Ni7Si [Fm-3m], Al substituting for Si, 1 in 4; rVV10 (remark: doubtful: the average over energy may be far from the value at the Fermi level itself, and can even change the other way); electron spin polarization in an energy window around E_F -39.20 %
LaSn, (001) film, about 13 Å thick, with Eu for the outermost La; PBEsol; electron spin polarization in an energy window around E_F 38.71 %; maximum local spin moment 6.911 Bohr magnetons
Hf4Co7Ge6 [Im-3m], Nb substituting for Hf, 1 in 8; r2SCAN; electron spin polarization in an energy window around E_F 16.98 %; M_tot per cell 14.77 Bohr magnetons; maximum local spin moment 1.299 Bohr magnetons
Y4HfTiIr2Si4 [I-42m]; r2SCAN; electron spin polarization in an energy window around E_F 4.96 %
AlFe2Si (110) [P4/mmm, tetragonal], 3.9 Å thick film; HSE06 (remark: doubtful); electron spin polarization in an energy window around E_F -20.26 %
Pd9VNb2 [P4/mmm, tetragonal], neutral missing palladium atom (Va_Pd) (site 3 of 4), supercell size: 24 atoms; PBEsol; electron spin polarization in an energy window around E_F 47.13 %; M_tot per cell 6.264 Bohr magnetons; maximum local spin moment 2.155 Bohr magnetons
Al4Cu5Co (010) [C2/m, monoclinic], 7.9 Å thick film; BEEF-vdW (remark: doubtful); electron spin polarization in an energy window around E_F -16.06 %
L12 NiFe3 (111), 8.0 Å thick film; PBEsol; electron spin polarization in an energy window around E_F -37.58 %; maximum local spin moment 2.637 Bohr magnetons
CoGe (100) [Pnma, orthorhombic], 8.0 Å thick film; HSE06; electron spin polarization in an energy window around E_F 10.17 %; maximum local spin moment 1.890 Bohr magnetons
ZnTi2Zr3, (110)-oriented slab, t ≈ 9 Å, outermost Ti atoms replaced with Hf; PBEsol; electron spin polarization in an energy window around E_F -5.87 %; maximum local spin moment 0.156 Bohr magnetons
MoTiV2O8 [Immm, orthorhombic], phosphorus incorporated on the oxygen sublattice (P_O) (next to 1 Mo, 1 Ti and 1 V), site fraction 1/24; r2SCAN (remark: doubtful: the average over energy may be far from the value at the Fermi level itself, and can even change the other way); electron spin polarization in an energy window around E_F 87.76 %
Ni3La4O8 [I4/mmm, tetragonal], selenium incorporated on the nickel sublattice (Se_Ni) (site 2 of 2), site fraction 1/6; v2-sregTM (remark: doubtful); electron spin polarization in an energy window around E_F 19.59 %
Pd5Fe3 (110) [P4/mmm, tetragonal], 5.7 Å thick film; r2SCAN (remark: doubtful); electron spin polarization in an energy window around E_F -69.54 %
Ga2Ti6C [Fm-3m, cubic], silicon incorporated on the gallium sublattice (Si_Ga), site fraction 1/8; optPBE-vdW (remark: doubtful: the average over energy may be far from the value at the Fermi level itself, and can even change the other way); electron spin polarization in an energy window around E_F -0.92 %
CuSrO2, (100)-oriented slab, t ≈ 9 Å, outermost Cu atoms replaced with Co; PBEsol (remark: doubtful); electron spin polarization in an energy window around E_F -47.52 %
V2MgO4 [I41/amd, tetragonal], niobium incorporated on the magnesium sublattice (Nb_Mg), site fraction 1/4; r2SCAN (remark: not the ground state); electron spin polarization in an energy window around E_F 98.57 %; M_tot per cell 19 Bohr magnetons; maximum local spin moment 1.893 Bohr magnetons
Cu3Au-type Pd3Mn, neutral palladium-on-manganese antisite defect (Pd_Mn), supercell size: 32 atoms; HISS (remark: doubtful); electron spin polarization in an energy window around E_F -40.94 %; M_tot per cell 38.2 Bohr magnetons
MoSrF6 [Fm-3m, cubic], neutral missing strontium atom (V_Sr), supercell size: 32 atoms; r2SCAN; electron spin polarization in an energy window around E_F 99.71 %; M_tot per cell 6 Bohr magnetons; maximum local spin moment 1.392 Bohr magnetons
GaCo3Fe2 (10-10) [P-3m1, trigonal], 6.9 Å thick film; PBEsol (remark: doubtful); electron spin polarization in an energy window around E_F -37.55 %
FeCo7 [P-6m2], (11-20) surface, 3.7 Å film; r2SCAN; electron spin polarization in an energy window around E_F -66.13 %; maximum local spin moment 3.182 Bohr magnetons
FePt2 [I41/amd], (001) surface, 5.7 Å film; r2SCAN (remark: doubtful); electron spin polarization in an energy window around E_F -39.78 %
normal spinel Al2NiO4; SCAN+rVV10 (remark: doubtful: the run may have ended in a false, metastable or unconverged electronic or spin state); electron spin polarization in an energy window around E_F -100 %
RuK2Br6 [Fm-3m, cubic], neutral ruthenium-on-bromine antisite defect (Ru_Br), supercell size: 36 atoms; r2SCAN (remark: doubtful: the cell, or its vacuum, may be too small for this result); electron spin polarization in an energy window around E_F -45.16 %; M_tot per cell 4.115 Bohr magnetons
Heusler AlRh2Mn (110), 6.3 Å thick film; r2SCAN+rVV10 (remark: doubtful); electron spin polarization in an energy window around E_F 49.48 %
Rb2LiVBr6 [P-3m1], neutral Br vacancy, 30-atom cell; r2SCAN; electron spin polarization in an energy window around E_F 100 %; M_tot per cell 7 Bohr magnetons; maximum local spin moment 2.211 Bohr magnetons
CrFr2Se2 [Ibam, orthorhombic], bismuth incorporated on the chromium sublattice (Bi_Cr), site fraction 1/6; PBEsol (remark: doubtful: the average over energy may be far from the value at the Fermi level itself, and can even change the other way); electron spin polarization in an energy window around E_F 91.22 %
VO [P4/nmm], neutral V vacancy, 32-atom cell; r2SCAN (remark: doubtful); electron spin polarization in an energy window around E_F 80.55 %; M_tot per cell 11 Bohr magnetons; maximum local spin moment 2.017 Bohr magnetons
ErIr2Si2 [I4/mmm], (100) surface, 4.0 Å film; r2SCAN; electron spin polarization in an energy window around E_F -50.37 %; maximum local spin moment 2.841 Bohr magnetons
HgEu (110) [Pm-3m, cubic], 13.4 Å thick film; PBEsol; electron spin polarization in an energy window around E_F 58.83 %; maximum local spin moment 6.911 Bohr magnetons
Al3Fe4 (001) [I4/mmm, tetragonal], 9.8 Å thick film; HSE06 (remark: doubtful); electron spin polarization in an energy window around E_F -44.27 %
CuTl2PbN6O12 [Fmmm], neutral Cu-on-Tl antisite, 44-atom cell; PBEsol (remark: doubtful: the average over energy may be far from the value at the Fermi level itself, and can even change the other way); electron spin polarization in an energy window around E_F -24.41 %
Ni4CoRh4 (100) [I4/mmm, tetragonal], 7.6 Å thick film; PBEsol; electron spin polarization in an energy window around E_F -15.10 %